First-principles data

DFT (r2SCAN) gives an In dangling bond with two P and one O back bonds near the interface between HfO<sub>2</sub> and In-terminated InP(001) (0.9 Å into the InP from interface 2, the lower cation-terminated (001) face of InP against HfO2, total charge +1, reaction: In-H → bare In + H in a nearby bond) (remark: one path at one site in one model; not checked against measurements) an energy of the initial state relative to the neutral passivated site alone and a hole at the valence edge of InP of 0.30 eV.